DFT (LDA) gives wurtzite Al0.67Sc0.33N with 8.33% of the anions replaced by As (zero stress, one Al32Sc16N44As4 SQS supercell, coherent switching path through the planar layered-hexagonal structure) (remark: not checked against measurements) an energy barrier to polarisation reversal, ΔEb of 157.6 meV per formula unit, an energy of the polarization-reversed state with respect to the starting state, for a fixed dopant arrangement of 6.3 meV per formula unit and a spontaneous polarization Ps (half the switched charge along c) of 106.0 μC/cm2. ωB97X-D3(BJ) predicts that the exit-channel complex of the gas-phase InF3 + Ga(CH3)3 → In(CH3)F2 + Ga(CH3)2F ligand exchange (2S+1 = 1) has an entropy change from the isolated reactants at 298 K and 1 bar of -162.3 J/(mol K), an additional inter-reactant F–Ga bond distance of 1.97 Å, a Mayer bond order (MBO) of the additional F–Ga bond linking the reactants of 0.46 and a total Hirshfeld charge of the reactant 1 fragment of -0.17 e. DFT-r2SCAN gives an O atom (bonded to 1 In and 2 Ga; 3.15 Å from the defect) at an O vacancy (charge +2; the missing O was bonded to 1 In and 2 Ga; nearest metals In at 2.1 Å, Ga at 2.2 Å, Ga at 2.4 Å, Ga at 3.0 Å and Ga at 3.7 Å) in a-InGaO (In:Ga = 1:2) (remark: such values missed their lab check; a learned potential made the glass; includes a lasting rearrangement of the glass) a nuclear quadrupole coupling constant C_Q of ¹⁷O of 4.89 MHz and a η (EFG) of 0.36. r2SCAN+rVV10 gives a free-standing (101) film of 8 cation layers cut from polar orthorhombic (Pca21) HfO2 (polar axis c, with 3 HCl taken up on each face per 36 Å² cell) (remark: not checked against measurements; it may have no barrier to the lower form; only metastable) a cation interlayer relaxation Δd_7,8 vs. bulk (counted from the P+ surface) of 5.9 %. r2SCAN ΔSCF on r2SCAN+rVV10 geometries predicts that an O atom (bonded to C and Hf; O-C 1.42 Å, O-Hf 1.94 Å) of intact adsorbed Hf(OtBu)4 on Al2O3 (amorphous, 7.2 surface OH per nm²) (0.45 nm⁻² coverage) (remark: its lab check passed, but had no case like this; one small patch, and a learned potential made the glass; the surface is metastable, as it has a lower form; partly dissociated, with a bond stretched by over 18%; a bond of the surface opens) has an EB(O 1s) (adsorbate-free surface E_vac = 0, calibrated to one experimental line) of 535.98 eV, an O 1s binding energy shift relative to the substrate peak of -0.05 eV, an initial-state part of BE(O 1s) − BE(substrate O 1s) of 0.17 eV and a final-state contribution to the O 1s core-level shift relative to the substrate peak of -0.22 eV. rev-vdW-DF2 with HSE06 band edges gives an interstitial Na atom (Na_{i}) in MgZn3Se4 [P-43m] (chemically ordered alloy, elemental reservoirs (Δμi = 0 for all species)) (remark: a lower state may be missing; not checked against measurements) an E_form (EF at midgap) of -0.20 eV and an equilibrium charge state for a mid-gap Fermi level of 1 e. harmonic transition-state theory on optB88-vdW//rev-vdW-DF2 gives cleavage of NH3* into NH2* and H* on CsCl-structured RuSi(110) with Ru/Si termination and 6.2 preadsorbed N per nm² (0.97 nm² of surface per periodic cell) (remark: the same calculation in rev-vdW-DF2 missed its lab check on clean surfaces' barriers; the surface itself rearranges; any barrier to entering the layer is left out) a log10 of the unblocked reaction probability per gas-surface encounter at 300 °C (no blocking by the layer) of -2.0. r2SCAN+rVV10 predicts that Mg+W co-substituted rocksalt GaN (cation-site fractions: 6.25% Mg, 2.08% W) (cell and ions relaxed to zero stress, single Ga44Mg3WN48 SQS cell) has an average Bader charge of Ga of 1.76 e, an average Bader charge of Mg of 1.73 e, an average Bader charge of W of 2.62 e and an average Bader charge of N of -1.77 e. DFT-PBEsol gives C diffusion along the Σ7 (111) twist grain boundary in fcc Cu (remark: the same calculation in r2SCAN missed its lab check) an activation energy for diffusion along [3-2-1] (including any defect formation energy) of 0.79 eV, an activation energy for diffusion along [14-5] (including any defect formation energy) of 0.79 eV, an activation energy in the easiest direction minus the bulk value of -0.41 eV and a ΔQ + E_seg for the direction of lowest activation energy, with ΔQ = Qgb − Q_bulk of -0.99 eV. HISS gives interstitial H near the interface of SiO2 on Si(001) (0.5 Å into the Si from interface 1, bonded to 1 O at charge +1, bonded to 1 Si at charge -1) (remark: one site in one model; its depth differs with its charge; the same calculation in HSE06 missed its lab check) an effective correlation energy U_eff at charge state 0 of 0.40 eV. HISS gives an interstitial H atom paired with Al substituting for Si (H_{i}–Al_{Si}) in alpha-quartz SiO2 [P3221] (total spin moment of 0 μB in the 0 charge state and 1 μB in the -1 charge state) (remark: one charge is never the lowest (negative U); this method missed its lab check) an acceptor ionization energy (-1/0) of 8.02 eV and a (-1/0) level's depth below the conduction band minimum of 0.96 eV. r2SCAN+rVV10//rev-vdW-DF2 gives AlH2(Me-amd) adsorbed on Al-terminated Ni2Al3(10-11) (Me-amd: N,N'-dimethylacetamidinate) (remark: the same calculation in rev-vdW-DF2 missed its lab check) a ΔE_ads (negative for stable adsorption) of -3.15 eV and a formation energy relative to Al(s), CH4(g), NH3(g) and H2(g) of 1.60 eV. LAK on r2SCAN geometries gives an O atom (bonded to 2 Ga and 1 Zn; 2.72 Å from the defect) at interstitial H (charge +1; as a hydroxyl; nearest metals Ga at 2.5 Å, Ga at 2.6 Å, Ga at 2.7 Å, Zn at 2.9 Å and Ga at 2.9 Å) in a-GaZnO (Ga:Zn = 2:1) (remark: such values missed their lab check; a learned potential made the glass; includes a lasting rearrangement of the glass) a nuclear quadrupole coupling constant C_Q of ¹⁷O of 5.16 MHz. DFT-HSE06 gives Mn substituting for Ga (MnGa) in GaN (charge +1, spin 3/2, about Cs symmetry, nucleus: Ga with 4 N at 1.93 to 1.95 Å, 3.23 Å from the atom with the most spin, mean of 2 alike) (remark: the isotropic part lacks core polarization) an isotropic hf interaction constant a of ⁶⁹Ga of 20.3 MHz and an axial hyperfine coupling constant b of ⁶⁹Ga (with A∥ = a + 2b) of 1.66 MHz. LAK on r2SCAN geometries predicts that an O atom (bonded to 3 In and 1 Ga; 3.64 Å from the defect) at interstitial H (charge -1; as H on metal; nearest metals In at 2.0 Å, In at 2.1 Å, In at 2.1 Å, In at 2.4 Å and In at 4.0 Å) in a-InGaO (In:Ga = 3:1) (remark: such values missed their lab check; a learned potential made the glass; usually not the lowest form at this charge) has a nuclear quadrupole coupling constant C_Q of ¹⁷O of -1.88 MHz. DFT-r2SCAN predicts that heavily Ge-doped InN (P6₃mc) at a doping level of 8.9×10²⁰ cm⁻³ (2.78% of In replaced) (periodically repeated neutral dopants, lattice constants fixed at the undoped r2SCAN values, no SOC) (remark: the same calculation in HSE06 missed its lab check) has a Fermi energy EF above the valence-band maximum (VBM) of 1.609 eV, an increase in the optical gap ΔEg,opt of 1.700 eV, an electron optical effective mass of 0.426 m₀ and an intraband plasma frequency of 1.70 eV. r2SCAN+rVV10 predicts that a cluster of 6 Mg atoms on the bare InP(110) surface (lowest-lying isomer found, unreacted with the support) (remark: this method missed its lab check; a larger cell may hold a lower, longer shape; the flat form isn't level) has a formation energy per atom with respect to bulk metal of 0.01 eV, an energy released per atom on forming the adsorbed cluster from free gas-phase atoms (positive if exothermic) of 1.81 eV and a binding energy relative to separate adsorbed clusters of 3 and 3 atoms (positive if bound) of 0.01 eV. ωB97M-V//ωB97X-D3(BJ) (ωB97X-V for some structures) gives the post-abstraction complex for ReF6 + CH3 → ReF5 + CH3F (gas phase) (triplet state) (remark: not checked against measurements; strong spin-orbit coupling is left out) an enthalpy relative to the separated reactants at 298 K of -176.1 kJ mol⁻¹. DFT-r2SCAN gives Cu6Sn5 [C2/c] (η′-phase structure, axes b < c < a, β = 98°, in shear on (100) along [010], other stresses relaxed) a shear stress (true) at 19% applied shear strain of 6.06 GPa, a shear stress (true) at 21% applied shear strain of 5.98 GPa and a shear stress (true) at 24.5% applied shear strain of 5.22 GPa. G0W0@ωB97X-D3(BJ)//ωB97X-D3(BJ) gives gaseous WF5(NEtMe) (name: (ethylmethylamido)pentafluorotungsten) (remark: not checked against measurements) an electron binding energy of occupied level 1, numbered downward from the highest with degenerate levels taken together of 10.4 eV, an electron binding energy of occupied level 2, numbered downward from the highest with degenerate levels taken together of 12.8 eV, an electron binding energy of occupied level 3, numbered downward from the highest with degenerate levels taken together of 13.6 eV, an electron binding energy of occupied level 4, numbered downward from the highest with degenerate levels taken together of 14.1 eV, an electron binding energy of occupied level 5, numbered downward from the highest with degenerate levels taken together of 14.1 eV and an electron binding energy of occupied level 6, numbered downward from the highest with degenerate levels taken together of 14.4 eV. r2SCAN+rVV10//rev-vdW-DF2 predicts that MoO2Cl2 adsorbed on Mo(321) precovered with 7.2 Cl per nm² (1.11 nm² cell) (remark: a rough estimate, and no saddle) has an adlayer penetration energy, referenced to the gas-phase molecule of 0.09 eV. r2SCAN+rVV10 with HSE06 band edges predicts that Sn substituting for Mg (SnMg) in MgZnSe2 [P-4m2] (alloy with ordered site occupancies) (remark: a further charge may be stable) has a max. stable charge state q of 2 e and a lowest charge state that is stable of 0.00 e. LAK on r2SCAN geometries gives an In atom (bonded to 6 O; 3.97 Å from the defect) at interstitial H (charge +1; as a hydroxyl; nearest metals Zn at 2.5 Å, In at 2.6 Å, In at 2.6 Å, In at 3.3 Å and Zn at 3.4 Å) in amorphous In-Ga-Zn-O (In:Ga:Zn = 4:1:1) (remark: such values missed their lab check, which had only other elements; a learned potential made the glass; the sign means little, as η is near 1) a ¹¹⁵In nuclear quadrupole coupling constant (C_Q) of 236 MHz. RPBE//rev-vdW-DF2 predicts that Br loss from MoBr4* to give MoBr3* and Br* on the Si-terminated (110) facet of Mo3Si already carrying 5.9 I adatoms per nm² (1.35 nm² of surface per periodic cell) (remark: any barrier to entering the layer is left out) has a transition-state energy relative to the gas-phase reactant of 1.56 eV. PBE0-D3(BJ)/SMD//B3LYP-D4 gives the aqueous reaction H3PO4 + In(OH)2(NHInF(OH)(H2O))(H2O) → P(O)(OH)2(OInF(OH)(H2O)) + In(OH)2(NH2)(H2O) (undissociated molecules at 1 mol/L in pure water, no explicit solvent) (remark: checked against only a few measurements) a change in Gibbs energy on reaction at 25 °C of -31.5 kJ mol⁻¹. DFT-HSE06 predicts that Se substituting for Te (SeTe) in CdTe has an only stable charge state q of 0.00 e. HSE06 (partly with r2SCAN force constants) + T-matrix and Boltzmann transport gives Sb on In's site in ZnInGaO4 [R3m] (ordered model, charge +2, no free-carrier scattering, 1e20 defects/cm³) (remark: the same calculation in r2SCAN missed its lab check on dopants that give free carriers; the defect's scattering is probably a little low; the real, disordered material conducts heat much less well) a mean defect scattering rate of 0.5 THz phonons of 0.015 ns⁻¹, a mean defect scattering rate of 1 THz phonons of 0.22 ns⁻¹, a mean defect scattering rate of 1.5 THz phonons of 1.0 ns⁻¹ and a mean defect scattering rate of 2 THz phonons of 3.3 ns⁻¹. harmonic transition-state theory on r2SCAN+rVV10//rev-vdW-DF2 gives the reaction Ir(EtCp)(cod)* → Ir(EtCp)* + cod* on Ir(111) precovered with 3.7 NH per nm² (1.61 nm² cell, cod: 1,5-cyclooctadiene) (remark: the same calculation in rev-vdW-DF2 missed its lab check on clean surfaces' barriers; the layer has a lower arrangement that the search missed; the search may have missed a lower arrangement of the layer; only an estimate, as no saddle converged; may be too fast, as any rise to the separated fragments isn't counted; DFT didn't follow the whole path) a log10(k1/s⁻¹), forward step, T = 200 °C of -6.5, a log10(k1/s⁻¹), forward step, T = 300 °C of -3.1, a log10(k1/s⁻¹), forward step, T = 400 °C of -0.6 and a log10 of the unblocked reaction probability per gas-surface encounter at 300 °C (no blocking by the layer) of -9.6. r2SCAN+rVV10 gives a ferroelectric Pca2_1 Hf0.5Zr0.5O2(001) film sandwiched between V(111) electrodes under short-circuit conditions (single-domain cation-ordered film of 8 cation layers, sharp interfaces, bcc V electrodes strained to the film lattice, P relative to cubic fluorite) (remark: not checked against measurements) a minimum principal strain of the electrode matched to the film (tensile positive) of -1.3 % and a maximum in-plane principal strain applied to the electrode to match the film (positive for tension) of 4.4 %. HSE06-D3(BJ)//r2SCAN+rVV10 predicts that the reaction Hf* + 4 F* + 4 C2H6(g) → Hf vacancy + Hf(C2H5)4(g) + 4 HF(g) at a top Hf atom (originally bonded to 6 F) on HfF4 (-111) surface (simulation cell with a 1.78 nm² cross-section parallel to the surface) (remark: r2SCAN+rVV10 missed its lab check on which materials etch) has a ΔE_rxn per atom removed (overall reaction) of 12.48 eV. r2SCAN ΔSCF gives an O atom (neighbours Ga at 1.80 Å (which has 4 O), In at 2.04 Å (5 O), In at 2.32 Å (6 O); 3.34 Å from the defect) at an O vacancy holding one H (charge -1; as H on metal; the missing O was bonded to 2 In and 2 Zn; nearest metals Zn at 1.7 Å, In at 2.2 Å, Zn at 2.3 Å, In at 2.6 Å and Zn at 3.7 Å) in amorphous In-Ga-Zn-O (In:Ga:Zn = 3:1:1) (remark: not checked against measurements; a learned potential made the glass; it may ionize in a larger cell; metals trap two of the electrons, and in HSE06 such forms are almost never as stable as charge +1; without the cell's charged background, about 0.2 eV higher per unit of positive charge) an O 1s XPS binding energy shift vs. the mean over O atoms in the defect-free film of -0.15 eV. DFT-HSE06 predicts that an interstitial H atom near the interface of an Al2O3 layer on Si(001) (interface 2 (lower (001) face of Si, against Al2O3), 7.9 Å into the Si, coordinated by 2 Si in charge state +1 and by 1 Si in charge state -1) (remark: one site in one model; its depth differs with its charge; this method missed its lab check) has a defect level (+1/-1) above EV of silicon of 0.78 eV, a CTL (+1/-1) depth below the Si CBM of 0.35 eV, an Et − Ev (+1/-1), a-Al2O3 of 4.18 eV and an E_CBM(a-Al2O3) − ε(+1/-1) of 1.25 eV.